crystal  symmetry  theory  formation energy per atom [eV atom⁻¹]
monoclinic Pd₆Pt₂Nb  C2/m  r2SCAN+D3(BJ)  -0.35
Hf3Ni2Si4  C2/m  r2SCAN+rVV10  -0.81